Computed values

Compound  Space group  System  Theory  Remark  Result
CdZn7Te8  P3m1, #156  -  PBEsol  -  hole effective mass (harmonic mean over directions) 0.303 m_0; G_Hill 21.82 GPa; Hill Young's modulus EH 56.91 GPa; c11 78.87 GPa; c12 35.81 GPa
Na2Ba2BiSb  P-4m2, #115  -  r2SCAN  -  heat of formation -0.94 eV atom⁻¹
Zr4TiAg  P4/mmm, #123  -  PBEsol  -  B0 105 GPa
Cd2SSe  P-4m2, #115  -  HSE06  -  calculated band gap Eg 1.75 eV
InAlPAs  R3m, #160  +1% biaxial strain in the (0001) plane  PBEsol  without LO-TO splitting  top zone-centre optical mode 411 1/cm
ScIn2N3  P-3m1  -  MS2  -  hole effective mass (harmonic mean over directions) 0.413 m_0
Mg5CdZn2O8  P4/mmm, #123  at 10 GPa  DD-r2SCANH  -  calculated direct gap Eg,dir 5.920 eV
MgZnO2  C2/m, #12  -  LDA  -  mean atomic volume 9.2 Å^3/atom